First-principles data

scalar-relativistic r2SCAN run on free pair of neutral niobium and osmium atoms, lowest electronic state found, relative to the separate atoms (remark: not checked against measurements; lacks spin-orbit coupling, which matters here) finished: interaction energy (1.8 Å apart) = -3.613 eV, interaction energy (2 Å apart) = -5.008 eV
scalar-relativistic PBE0 run on free pair of neutral indium and lead atoms, lowest electronic state found, relative to the separate atoms (remark: not checked against measurements) finished: interaction energy (0.9 Å apart) = 543.9 eV, interaction energy (1 Å apart) = 347.6 eV, interaction energy (1.1 Å apart) = 224.5 eV
scalar-relativistic r2SCAN run on free pair of neutral calcium and tantalum atoms, lowest electronic state found, relative to the separate atoms (remark: not checked against measurements; lacks spin-orbit coupling, which matters here) finished: interaction energy (1.6 Å apart) = 10.22 eV, interaction energy (1.8 Å apart) = 3.808 eV, interaction energy (2 Å apart) = 1.096 eV, interaction energy (2.2 Å apart) = -0.152 eV, interaction energy (2.4 Å apart) = -0.756 eV
scalar-relativistic CCSD(T) run on free pair of neutral beryllium and hafnium atoms, lowest electronic state found, relative to the separate atoms (remark: not checked against measurements) finished: interaction energy (0.15 Å apart) = 8585.3 eV, interaction energy (0.2 Å apart) = 4735.5 eV, interaction energy (0.25 Å apart) = 2863.6 eV, interaction energy (0.3 Å apart) = 1861.6 eV, interaction energy (0.35 Å apart) = 1267.4 eV, interaction energy (0.4 Å apart) = 886.0 eV
scalar-relativistic LDA run on an isolated pair of neutral Si and Pd atoms, lowest electronic state found, relative to the separate atoms (remark: not checked against measurements) finished: interaction energy (0.5 Å apart) = 1195.5 eV, interaction energy (0.6 Å apart) = 680.5 eV, interaction energy (0.7 Å apart) = 412.7 eV, interaction energy (0.8 Å apart) = 257.7 eV, interaction energy (0.9 Å apart) = 158.8 eV, interaction energy (1 Å apart) = 95.62 eV
scalar-relativistic PBE0 run on free pair of neutral potassium and lead atoms, lowest electronic state found, relative to the separate atoms (remark: not checked against measurements; lacks spin-orbit coupling, which matters here) finished: interaction energy (2.8 Å apart) = -0.898 eV
scalar-relativistic Hartree-Fock run on free pair of neutral barium and platinum atoms, lowest electronic state found, relative to the separate atoms (remark: not checked against measurements) finished: interaction energy (0.4 Å apart) = 9097.5 eV, interaction energy (0.45 Å apart) = 6361.2 eV, interaction energy (0.5 Å apart) = 4605.3 eV, interaction energy (0.6 Å apart) = 2566.5 eV, interaction energy (0.7 Å apart) = 1485.0 eV, interaction energy (0.8 Å apart) = 896.6 eV
scalar-relativistic MP2 run on free pair of neutral helium and lanthanum atoms, lowest electronic state found, relative to the separate atoms (remark: not checked against measurements) finished: interaction energy (0.35 Å apart) = 672.2 eV, interaction energy (0.4 Å apart) = 487.9 eV, interaction energy (0.45 Å apart) = 365.8 eV, interaction energy (0.5 Å apart) = 280.2 eV, interaction energy (0.6 Å apart) = 169.5 eV, interaction energy (0.7 Å apart) = 104.8 eV
scalar-relativistic CCSD(T) run on free pair of neutral aluminum and zirconium atoms, lowest electronic state found, relative to the separate atoms (remark: not checked against measurements) finished: interaction energy (0.6 Å apart) = 587.3 eV, interaction energy (0.7 Å apart) = 354.1 eV, interaction energy (0.8 Å apart) = 230.1 eV, interaction energy (0.9 Å apart) = 156.6 eV, interaction energy (1 Å apart) = 106.8 eV, interaction energy (1.1 Å apart) = 71.67 eV
scalar-relativistic r2SCAN run on free pair of neutral cesium and lead atoms, lowest electronic state found, relative to the separate atoms (remark: not checked against measurements; lacks spin-orbit coupling, which matters here) finished: interaction energy (1.2 Å apart) = 171.6 eV, interaction energy (1.3 Å apart) = 117.1 eV, interaction energy (1.4 Å apart) = 81.34 eV, interaction energy (1.5 Å apart) = 57.13 eV, interaction energy (1.6 Å apart) = 40.39 eV, interaction energy (1.8 Å apart) = 20.30 eV
scalar-relativistic r2SCAN run on free pair of neutral potassium and thallium atoms, lowest electronic state found, relative to the separate atoms (remark: not checked against measurements; lacks spin-orbit coupling, which matters here) finished: interaction energy (2.8 Å apart) = -0.129 eV, interaction energy (3 Å apart) = -0.417 eV
scalar-relativistic LDA run on an isolated pair of neutral P and V atoms, lowest electronic state found, relative to the separate atoms (remark: not checked against measurements) finished: interaction energy (0.15 Å apart) = 11758.9 eV, interaction energy (0.2 Å apart) = 6730.4 eV, interaction energy (0.25 Å apart) = 4293.3 eV, interaction energy (0.3 Å apart) = 2882.6 eV, interaction energy (0.35 Å apart) = 1957.4 eV, interaction energy (0.4 Å apart) = 1372.3 eV
scalar-relativistic CCSD(T) run on free pair of neutral gallium and silver atoms, lowest electronic state found, relative to the separate atoms (remark: not checked against measurements) finished: interaction energy (2.2 Å apart) = -1.643 eV
scalar-relativistic r2SCAN run on free pair of neutral nickel and osmium atoms, lowest electronic state found, relative to the separate atoms (remark: not checked against measurements; lacks spin-orbit coupling, which matters here) finished: interaction energy (1.6 Å apart) = 3.853 eV, interaction energy (1.8 Å apart) = -0.987 eV, interaction energy (2 Å apart) = -2.496 eV
scalar-relativistic ωB97M-V run on free pair of neutral chlorine and tin atoms, lowest electronic state found, relative to the separate atoms (remark: not checked against measurements) finished: interaction energy (1.2 Å apart) = 61.45 eV, interaction energy (1.3 Å apart) = 40.69 eV, interaction energy (1.4 Å apart) = 26.11 eV, interaction energy (1.5 Å apart) = 15.91 eV, interaction energy (1.6 Å apart) = 8.867 eV, interaction energy (1.8 Å apart) = 0.888 eV
scalar-relativistic ωB97M-V run on free pair of neutral helium and germanium atoms, lowest electronic state found, relative to the separate atoms (remark: not checked against measurements) finished: interaction energy (0.3 Å apart) = 537.6 eV, interaction energy (0.35 Å apart) = 369.8 eV, interaction energy (0.4 Å apart) = 266.1 eV, interaction energy (0.45 Å apart) = 198.2 eV, interaction energy (0.5 Å apart) = 151.1 eV, interaction energy (0.6 Å apart) = 90.34 eV
scalar-relativistic MP2 run on free pair of neutral iodine and hafnium atoms, lowest electronic state found, relative to the separate atoms (remark: not checked against measurements; lacks spin-orbit coupling, which matters here; less sure, as one determinant describes the pair poorly) finished: interaction energy (2 Å apart) = 1.986 eV, interaction energy (2.2 Å apart) = -1.599 eV, interaction energy (2.4 Å apart) = -3.125 eV
scalar-relativistic CCSD(T) run on free pair of neutral hydrogen and argon atoms, lowest electronic state found, relative to the separate atoms (remark: not checked against measurements) finished: interaction energy (2 Å apart) = 0.406 eV, interaction energy (2.2 Å apart) = 0.219 eV, interaction energy (2.4 Å apart) = 0.112 eV, interaction energy (2.6 Å apart) = 0.053 eV
scalar-relativistic ωB97M-V run on free pair of neutral magnesium and rhodium atoms, lowest electronic state found, relative to the separate atoms (remark: not checked against measurements) finished: interaction energy (1.1 Å apart) = 57.06 eV, interaction energy (1.2 Å apart) = 36.03 eV, interaction energy (1.3 Å apart) = 22.75 eV, interaction energy (1.4 Å apart) = 14.41 eV, interaction energy (1.5 Å apart) = 9.120 eV, interaction energy (1.6 Å apart) = 5.387 eV
scalar-relativistic PBE0 run on free pair of neutral sulfur and titanium atoms, lowest electronic state found, relative to the separate atoms (remark: not checked against measurements) finished: interaction energy (0.15 Å apart) = 12023.6 eV, interaction energy (0.2 Å apart) = 6896.4 eV, interaction energy (0.25 Å apart) = 4414.2 eV, interaction energy (0.3 Å apart) = 2965.5 eV, interaction energy (0.35 Å apart) = 2021.8 eV, interaction energy (0.4 Å apart) = 1425.7 eV
scalar-relativistic Hartree-Fock run on free pair of neutral niobium and gold atoms, lowest electronic state found, relative to the separate atoms (remark: not checked against measurements) finished: interaction energy (0.35 Å apart) = 10860.7 eV, interaction energy (0.4 Å apart) = 7468.7 eV, interaction energy (0.45 Å apart) = 5214.0 eV, interaction energy (0.5 Å apart) = 3702.6 eV, interaction energy (0.6 Å apart) = 2015.0 eV, interaction energy (0.7 Å apart) = 1173.9 eV
scalar-relativistic LDA run on free pair of neutral niobium and rhenium atoms, lowest electronic state found, relative to the separate atoms (remark: not checked against measurements) finished: interaction energy (0.35 Å apart) = 10287.8 eV, interaction energy (0.4 Å apart) = 7054.6 eV, interaction energy (0.45 Å apart) = 4936.8 eV, interaction energy (0.5 Å apart) = 3476.8 eV, interaction energy (0.6 Å apart) = 1839.3 eV, interaction energy (0.7 Å apart) = 1048.9 eV
scalar-relativistic Hartree-Fock run on an isolated pair of neutral Sb and Hf atoms, lowest electronic state found, relative to the separate atoms (remark: not checked against measurements; lacks spin-orbit coupling, which matters here) finished: interaction energy (1.1 Å apart) = 189.0 eV, interaction energy (1.2 Å apart) = 126.2 eV, interaction energy (1.3 Å apart) = 85.05 eV, interaction energy (1.4 Å apart) = 57.89 eV, interaction energy (1.5 Å apart) = 39.94 eV, interaction energy (1.6 Å apart) = 27.55 eV
scalar-relativistic r2SCAN run on an isolated pair of neutral Fe and Ge atoms, lowest electronic state found, relative to the separate atoms (remark: not checked against measurements) finished: interaction energy (1.2 Å apart) = 36.49 eV, interaction energy (1.3 Å apart) = 21.91 eV, interaction energy (1.4 Å apart) = 12.83 eV, interaction energy (1.5 Å apart) = 7.073 eV, interaction energy (1.6 Å apart) = 3.394 eV, interaction energy (1.8 Å apart) = -0.595 eV